DFT results

r²SCAN ΔSCF predicts that the sulfur-sulfur pair (S(O)–S(O)) in low quartz (silica) (charge 0, atom: S with 2 Si at 2.07 to 2.09 Å, part of the defect) (remark: such values missed their lab check, which had only other elements) has a core-level S 2p binding-energy shift (relative to S on O's site at charge 0) of -0.11 eV, an initial-state part of the S 2p shift (relative to S on O's site at charge 0) of -0.04 eV and a final-state (screening) part of the S 2p shift (relative to S on O's site at charge 0) of -0.07 eV.
PBEsol ΔSCF on r²SCAN geometries gives the nitrogen-nitrogen pair (N(S)–N(S)) in molybdenite (molybdenum disulfide) (No. 194) (2H polytype, at the measured lattice, charge 0, atom: S with 3 Mo at 2.40 Å, 5.3 Å from the defect) (remark: such values missed their lab check, which had only other elements) a core-level S 2p binding-energy shift (relative to the perfect crystal) of 0.00 eV.
r²SCAN ΔSCF gives the hydrogen-chlorine pair (Hᵢ–Cl(S)) in 2H-tungsten disulfide (2H polytype, at the measured lattice, charge 0, atom: S with 3 W at 2.38 to 2.41 Å, 3.7 Å from the defect) (remark: such values missed their lab check, which had only other elements) a core-level S 2p binding-energy shift (relative to the perfect crystal) of -0.17 eV, an initial-state part of the S 2p shift (relative to the perfect crystal) of -0.15 eV and a final-state (screening) part of the S 2p shift (relative to the perfect crystal) of -0.02 eV.
PBEsol ΔSCF on r²SCAN geometries gives the gallium-sulfur pair (Gaᵢ–S(O)) in monoclinic gallium oxide (charge +1, on the Ga site with 6 O at 1.94 to 2.08 Å and the O site with 3 Ga at 1.84 to 1.94 Å, atom: S with 4 Ga at 2.25 to 2.31 Å and 3 O at 2.85 to 2.90 Å, part of the defect) (remark: such values missed their lab check, which had only other elements) a core-level S 2p binding-energy shift (relative to S on O's site at charge 0) of 0.69 eV.
r²SCAN ΔSCF predicts that the sulfur-boron pair (S(Si)–B(Si)) in silicon (charge +1, atom: S with 3 Si at 2.33 Å and 1 B at 3.00 Å, part of the defect) (remark: such values missed their lab check, which had only other elements; one k-point can split like atoms by about 0.3 eV; less sure, as charge may have moved towards the hole) has a core-level S 2p binding-energy shift (relative to S on Si's site at charge 0) of 0.63 eV and a final-state (screening) part of the S 2p shift (relative to S on Si's site at charge 0) of 0.30 eV.
HSE06 ΔSCF on r²SCAN geometries gives the sulfur-oxygen pair (S(N)–O(N)) in aluminum nitride (charge 0, atom: S with 4 Al at 2.19 to 2.37 Å and 1 O at 2.71 Å, part of the defect) (remark: such values missed their lab check, which had only other elements) a core-level S 2p binding-energy shift (relative to S on N's site at charge +1) of -0.82 eV.
r²SCAN ΔSCF predicts that the lithium-sulfur pair (Liᵢ–S(O)) in zinc oxide (charge +1, atom: S with 4 Zn at 2.25 to 2.27 Å and 1 Li at 2.57 Å, part of the defect) (remark: such values missed their lab check, which had only other elements) has a core-level S 2p binding-energy shift (relative to S on O's site at charge 0) of 0.55 eV, an initial-state part of the S 2p shift (relative to S on O's site at charge 0) of 0.55 eV and a final-state (screening) part of the S 2p shift (relative to S on O's site at charge 0) of 0.00 eV.
HSE06 ΔSCF on r²SCAN geometries gives the sulfur-carbon pair (S(O)–C(O)) in m-hafnium oxide (charge 0, on the O site with 3 Hf at 2.04 to 2.14 Å and the O site with 4 Hf at 2.14 to 2.25 Å, atom: S with 1 C at 1.82 Å and 6 Hf at 2.51 to 3.04 Å, part of the defect) (remark: such values missed their lab check, which had only other elements) a core-level S 2p binding-energy shift (relative to S on O's site at charge 0) of 1.63 eV.
PBEsol ΔSCF on HSE06+D3(BJ) geometries predicts that an S atom (bonded to 3 Mo at 2.38 to 2.41 Å and 1 Hf at 2.92 Å; 1.5 Å into the monolayer MoS2 from the interface) in a stack of amorphous HfO₂ on single-layer MoS₂ (remark: atoms' shifts narrowly missed their lab check; one small model of the interface) has a core-level S 2p binding-energy shift (relative to the mean line inside the monolayer MoS2) of 0.31 eV, an initial-state part of the S 2p shift (relative to the mean line inside the monolayer MoS2) of 0.30 eV and a final-state (screening) part of the S 2p shift (relative to the mean line inside the monolayer MoS2) of 0.01 eV.
PBEsol ΔSCF on HSE06+D3(BJ) geometries predicts that an S atom (bonded to 3 Mo at 2.39 Å; 1.5 Å into the monolayer MoS2 from the interface) in a stack of amorphous SiO₂ on single-layer MoS₂ (remark: atoms' shifts narrowly missed their lab check; one small model of the interface) has a core-level S 2p binding-energy shift (relative to the mean line inside the monolayer MoS2) of 0.00 eV, an initial-state part of the S 2p shift (relative to the mean line inside the monolayer MoS2) of 0.00 eV and a final-state (screening) part of the S 2p shift (relative to the mean line inside the monolayer MoS2) of 0.00 eV.
HSE06 ΔSCF on HSE06+D3(BJ) geometries gives an S atom (bonded to 3 W at 2.39 to 2.41 Å and 1 Hf at 2.94 Å; 1.5 Å into the monolayer WS2 from the interface) in a stack of amorphous HfO2 on monolayer WS2 (remark: atoms' shifts narrowly missed their lab check; one small model of the interface) a core-level S 2p binding-energy shift (relative to the mean line inside the monolayer WS2) of 0.35 eV.
r²SCAN ΔSCF gives S on C's site in 4H-SiC (P63mc) (4H polytype, charge 0, on the C site with 4 Si at 1.88 to 1.90 Å, atom: S with 4 Si at 2.16 to 2.49 Å, part of the defect) (remark: such values missed their lab check, which had only other elements) a core-level S 2p binding-energy shift (relative to S on C's site at charge +2) of -1.43 eV, an initial-state part of the S 2p shift (relative to S on C's site at charge +2) of -1.42 eV and a final-state (screening) part of the S 2p shift (relative to S on C's site at charge +2) of -0.01 eV.